Computed values

| Compound | Space group | Case | Functional | Remark | Result | experimental value |
|---|---|---|---|---|---|---|
| Li2CN2(100) surface | I4/mmm, tetragonal | 5.5-Å-thick slab | PBEsol | - | ionization potential (IP) 4.89 eV | - |
| Na2AcSbTe4 | P2/m, monoclinic | Bi_Te (next to 2 Ac, 3 Na and 1 Sb), 1 in every 16 substituted | SCAN+rVV10 | doubtful: it includes the strain energy of another functional's geometry | substitutional energy 2.52 eV | - |
| Zr2Ge(10-10) surface | P-62m, hexagonal | 6.4-Å-thick slab | LDA | - | calculated band gap 0.00 eV | - |
| Fe2Ni9Cu | P4/mmm | neutral Cu-on-Fe antisite, 48-atom cell | BEEF-vdW | - | average DOS within approximately ±0.4 eV of the Fermi level 0.938 states/eV per atom; spin polarization ratio near the Fermi energy -57.03 %; net spin magnetic moment per cell 39.89 μB; maximum site-projected spin moment 2.794 μB | - |
| IrB3 | P-6m2 | - | SG4 | - | cell volume per atom 8.4 Å³ per atom | - |
| Ru2PtGa3 | P4/mmm, tetragonal | - | r2SCAN | - | calculated band gap 0.00 eV | - |
| K2NiBr5 | I4mm, tetragonal | V_Ni[0], pure-element reservoirs, 32-atom supercell | MACE-MPA-0 (machine-learned potential) | doubtful: it relaxed to a cell whose proportions differ from the given one's by over 8% | formation energy 1.59 eV | - |
| PtNi3(10-10) surface | R-3m, rhombohedral | 4.5-Å-thick slab | HSE06 | - | average DOS within approximately ±0.2 eV of the Fermi level 0.293 states/eV per atom; spin polarization ratio near the Fermi energy -18.75 %; maximum site-projected spin moment 1.353 μB | - |
| Sc7In | Fm-3m, cubic | In_Sc[0] (next to 2 In and 10 Sc), 32-atom host supercell | optB88-vdW | - | average DOS within approximately ±0.4 eV of the Fermi level 1.595 states/eV per atom | - |
| Nb3ReSe8 | Cm, monoclinic | 2D slab, 2-layer | rVV10 | - | E_vac − E_F 5.46 eV | - |
| SrMnSb2(101) surface | P4/nmm, tetragonal | 12.2-Å-thick slab | r2SCAN | not the ground state; doubtful | E_vac − E_F 4.17 eV | - |
| Li2Y2I5Br3 | Cm | - | r²SCAN+D3(BJ) | - | formation energy from the elements -1.95 eV per atom | - |
| Cd2ZnWO6 | P21/c, monoclinic | - | HSE06 | - | minimum nearest-neighbour distance 1.909 Å | - |
| CuSnSbSe3 | P21/m | (010) surface, 8.0 Å film | HSE12s | doubtful: it includes the strain energy of another functional's geometry | specific surface energy 0.15 J/m^2 | - |
| Ca2SnO4 | Pbam, orthorhombic | B_Sn, 1 in every 4 substituted | r2SCAN | - | calculated largest gap near E_F 2.091 eV; calculated HOMO-LUMO gap 1.266 eV | undoped Ca2SnO4 (Pbam): band gap = 5.05 eV |
| Ca3Sc3ZnS8 | R-3m, rhombohedral | Zn_Sc[0], pure-element reservoirs, 60-atom supercell | PBEsol | - | formation energy 3.36 eV | - |